Simulation summary

* hexagonal GaN, defect pair of substitutional F on the N site and substitutional Fe on the Ga site, charge +2, spin 5/2, about Cs symmetry, nucleus: Ga with 4 N at 1.93 to 1.97 Å, 3.1 Å from the atom with the most spin, mean of 2 alike: hybrid DFT (HSE06) (remark: the isotropic part lacks core polarization) Fermi contact term for ⁶⁹Ga 4.59 MHz, b(⁶⁹Ga) (axial hf term, A∥ = a + 2b) 1.13 MHz
* reaction Rh(acac)(cod)* → Rh(cyclo[CH2CH2CHCHCH2CHCHCH])(acac)* + H* on Rh(111) precovered with 7.6 O per nm², 1.57 nm² cell, acac: acetylacetonate, cod: 1,5-cyclooctadiene: RPBE//rev-vdW-DF2 (remark: the layer rearranges into a higher form than its reference, and a lower one may exist; the layer has a lower arrangement that the search missed; the search may have missed a lower arrangement of the layer; the reactant is unbound in this method, so this means little) intrinsic activation energy of the surface step, from the adsorbed reactant 2.42 eV
* amorphous oxide of Ga and Zn in the atomic ratio 1:5, O atom (neighbours Ga at 1.88 Å (which has 4 O), Zn at 1.93 Å (4 O), Zn at 2.09 Å (4 O), Zn at 2.10 Å (4 O); 1.54 Å from the defect) at an O vacancy (charge +2; the missing O was bonded to 1 Ga and 3 Zn; nearest metals Zn at 1.8 Å, Zn at 2.1 Å, Zn at 2.3 Å, Ga at 2.5 Å and Zn at 3.2 Å), 1 eV broadening, energy scale calibrated to ZnO's measured peak: r2SCAN with half a core hole (remark: such values missed their lab check; a learned potential made the glass) photon energy at which the O K-edge absorption cross section first reaches 0.25 Mb 532.24 eV, centre of gravity of the oxygen K-edge X-ray absorption spectrum over 528–548 eV 538.94 eV, position of the only O K-edge absorption peak 534.6 eV
* dissociation H2O* → OH* + H* on the Mo(110) surface precovered with 1.1 toluene molecules per nm², 1.75 nm² cell: r2SCAN+rVV10//rev-vdW-DF2 (remark: the same calculation in rev-vdW-DF2 missed its lab check on clean surfaces' barriers) intrinsic activation energy of the surface step, from the adsorbed reactant 0.38 eV, Ea,rev (from separately adsorbed products) 1.98 eV
* clean α-Al2O3(0001), reaction Al* + 3 HCl(g) + 2 THF(g) → Al vacancy holding 3 H + AlCl3(THF)2(g) at a top Al atom (originally bonded to 3 O), 1.37 nm² cell: RPBE//r2SCAN+rVV10 (remark: not checked against measurements) overall reaction energy per removed atom -2.33 eV
* hydroxylated (0001) slab of wurtzite ZnO (bridging OH: 5.6 nm⁻²), surface Zn atom (bonded to 4 O; 1.3 Å below the adsorbate-free surface's top heavy atom; one of 3 alike) beside intact adsorbed Hf(NMe2)4, coverage 0.92 per nm²: HSE06 ΔSCF on r2SCAN+rVV10 geometries (remark: its lab check passed, but had no case like this; the slab has an unscreened polarization field; the slab's own field lowers the top's lines by roughly 0.2 eV against the substrate's; a bond of the surface opens; less sure, as electrons probably drifted into a level that the hole pulls down) ΔEB(Zn 2p3/2) relative to the substrate line 0.55 eV
* WC (space group P-6m2), freestanding (0001) thin film (t = 1.28 nm), 9 atomic layers, both faces W-terminated, with 6.8 F atoms/nm² adsorbed in an ordered layer on the top face: DFT (r2SCAN) (remark: not checked against measurements) adsorption energy per F atom relative to ½ F2 (negative = bound, no ZPE) -4.05 eV
* C2H6(ads) → 2 CH3(ads) on W(110): harmonic transition-state theory on RPBE//rev-vdW-DF2 (remark: only an estimate, as no saddle converged) common logarithm of the rate constant of the back reaction in s⁻¹ per site, at 300 °C and unit coverages -1.4, log10 of the reactive uptake coefficient per gas-surface collision at T = 300 °C -14.1
* TiAl (space group P4/mmm), interstitial Br, most stable site, Br next to 2 Al and 4 Ti, host Al displaced off the lattice sites, Br taken from Br2 gas: r2SCAN+rVV10 on rescaled r2SCAN geometries (remark: not checked against measurements; run without spin, though r2SCAN would give the crystal moments) dissolution energy neglecting zero-point vibrations 3.76 eV, energy of solution corrected for zero-point vibrations using r2SCAN frequencies 3.80 eV
* elementary step H2* → 2 H* on the Al/Rh-terminated (110) surface of RhAl bearing 6.9 preadsorbed Cl per nm², 1.01 nm² cell: rev-vdW-DF2 r‡(H–H), breaking bond 1.27 Å, magnitude of the imaginary frequency at the transition state in the rigid-slab approximation 729 cm⁻¹, net charge on the adsorbate at the saddle point (Bader partitioning) -0.10 e, zero-point energy correction to the forward activation energy -0.07 eV
* the gas-phase oxidative addition Ni(PF3)3 + CH3CH2I → Ni(C2H5)I(PF3)3: ωB97X-D3(BJ) (remark: the path may end in a higher isomer of the product) distance in the product between the formerly bonded C and I atoms 4.51 Å, Mayer bond order between the formerly bonded C and I atoms in the product 0.07, length of the new nickel–carbon bond in the reaction product 1.98 Å, Ni–C Mayer bond order in the product (new bond) 0.88, length of the new nickel–iodine bond in the reaction product 2.54 Å, Ni–I Mayer bond order in the product (new bond) 0.78
* In2O3 in the amorphous phase, O atom (bonded to 3 In; to 4 In without the defect; 2.77 Å from the defect) at interstitial H (charge -1; as a hydroxyl; nearest metals In at 2.5 Å, In at 2.7 Å, In at 2.8 Å, In at 2.9 Å and In at 2.9 Å): LAK on r2SCAN geometries (remark: such values missed their lab check; a learned potential made the glass; it may ionize in a larger cell; metals trap two of the electrons, and in HSE06 such forms are almost never as stable as charge +1; includes a lasting rearrangement of the glass) ¹⁷O NMR quadrupolar coupling parameter C_Q 4.77 MHz
* amorphous 2:1:1 indium-gallium-zinc oxide, O atom (neighbours Ga at 1.89 Å (which has 5 O), In at 2.14 Å (6 O), In at 2.18 Å (6 O), In at 2.48 Å (6 O)), defect-free, quenched sample 8, 1 eV broadening, energy scale calibrated to ZnO's measured peak: r2SCAN with half a core hole (remark: not checked against measurements; a learned potential made the glass) O K-edge absorption intensity at the top of peak 1 of 3 (as a cross section) 0.92 Mb, O K-edge absorption cross section at the 2nd of 3 peaks 1.01 Mb, O K-edge XANES peak cross-section (peak 3 of 3) 1.03 Mb
* monoclinic HfO2, defect pair of substitutional Mg on the Hf site and substitutional Zr on the Hf site, charge -1, spin 1/2, about C1 symmetry, nucleus: Zr with 7 O at 1.97 to 2.32 Å, part of the defect, 4.33 Å from the atom with the most spin: DD-PBE0 on HSE06 geometries (remark: this charge is never the stable one; the isotropic part lacks core polarization) ⁹¹Zr dipolar hyperfine term T (A∥ = a_iso + 2T) -0.17 MHz
* an O vacancy with added S near the interface of monoclinic HfO2(001) on amorphous SiO2, 0.7 Å into the monoclinic HfO2 from interface 1: hybrid DFT (HSE06) (remark: one site in one model) net spin polarization N↑ − N↓ in charge state +3 1 μ_B, shortest interatomic distance from the S atom to a bonded neighbour, O, charge state +3 1.535 Å, IAO atomic charge of S for the defect in charge state +3 0.56 e, largest Hirshfeld atomic magnetic moment, on S, in charge state +3 0.57 μ_B
* the product complex of the gas-phase ligand exchange Hf(CH3)Cl3 + Al(CH3)3 → Hf(CH3)2Cl2 + Al(CH3)2Cl, singlet: r2SCAN-D4//ωB97X-D3(BJ) (remark: not checked against measurements) relative enthalpy ΔH at 298 K (isolated reactants taken as zero) -65.5 kJ mol⁻¹
* amorphous Ta2O5, reaction Ta-O + CH3OH → Ta-OCH3 + H-O of one molecule with one Ta-O bond, at one 2.03 Å bond picked as typical, with the attacked Ta bonded to 6 O, and the leaving O to 3 Ta at angles of 130° and 135° to the bond: rev-vdW-DF2 on r2SCAN+rVV10 geometries (remark: barely checked against measurements; a learned potential made the glass; other bonds change too; probably about 0.2 eV too low, to judge by coupled cluster on molecules; the search is unsure in glasses with a metal; includes the molecule's move from another atom, where it may react more easily; the attacked bond doesn't fully break) barrier to reaction from the molecule's energetically most favourable state beside the bond 1.47 eV
* Zn-Si co-doped wurtzite GaN with 16.7% Zn and 16.7% Si on the cation sites, (0001) film at +2% biaxial strain, one quasi-random Ga32Zn8Si8N48 cell, uniform polarization reversal through the layered hexagonal structure: HSE06 on r2SCAN+rVV10 geometries (remark: not checked against measurements) polarization reversal barrier 487.9 meV per formula unit
* a single In adatom at a close-packed step of Ta(110): DFT (PBEsol) (remark: the same calculation in r2SCAN+rVV10 missed its lab check on metal adatoms) ΔE_ads at the bottom of the step, from the free atom (negative for exothermic adsorption) -3.850 eV
* interstitial H near the interface of SiO2 on the polar faces of GaN, 4.8 Å into the GaN from interface 2, the N face, (000-1), of GaN against SiO2, bonded to 1 N at charge +1, bonded to 3 Ga at charge -1: hybrid DFT (HSE06) (remark: one site in one model; this method missed its lab check) effective electron correlation energy, U_eff, of the defect in charge state 0 -1.71 eV
* third intermediate in the aqueous oxidation of the Ge-Si bond of Ge(SiH3)(OH)2-SiH3 (a cluster model of SiGe) by H2O2, no further explicit waters, etchant at 1 mol/L, multistep oxidation; at this point: with the bond broken and nothing in its place: ωB97M-V/SMD//B3LYP-D4 IAO partial charge of the central Ge 0.43 e, q_IAO(leaving Si) 1.02 e
* pristine Ge(100) in the p(2×2) buckled-dimer reconstruction after an uptake of 1.6 O atoms nm⁻², recoil ejection of O from the surface, kick along the outward normal to the O atom, which has 2 O-Ge bonds to the surface and lies 0.10 Å below the highest atom, 1.28 nm² cell at 0 K: r2SCAN+rVV10 on r2SCAN geometries (remark: the same calculation in r2SCAN missed its lab check on differences between elements' cohesive energies) energy cost of removing a neutral oxygen atom with all atomic positions fixed 6.20 eV
* HfO2/SiO2 bilayer on (001)-oriented Si0.75Ge0.25 epitaxially strained to the Si lattice, Ge atom (bonded to 2 Si at 2.35 Å, 1 P at 2.35 Å and 1 Ge at 2.45 Å; bonded to the added P; 1.8 Å into the Si0.75Ge0.25 from the Si0.75Ge0.25/SiO2 interface at the channel's lower face) at a Si dangling bond (backed by two Ge and one Si) with P in place of the Si (charge 0; 0.5 Å into the Si0.75Ge0.25 from the Si0.75Ge0.25/SiO2 interface at the channel's lower face) in a stack: HSE06 ΔSCF (remark: atoms' shifts narrowly missed their lab check; one small model of the interface; the alloy is an ordered stand-in) Ge 2p core-level shift relative to the mean binding energy inside defect-free Si0.75Ge0.25 0.11 eV
* bare β-Si3N4(0001), reaction ZrCp(NMe2)3 → Zr(C5H5)(NMe2)2* + NMe2* (dissociative adsorption), 1.50 nm² cell: r2SCAN+rVV10 ε_HOMO of the starting slab relative to the vacuum level -6.21 eV, slab LUMO energy relative to vacuum before the reaction step -3.34 eV, change in outward dipole moment per cell from the initial surface to the transition state 1.80 e Å, net charge on the reacting Si atom from Hirshfeld population analysis of the transition state 0.44 e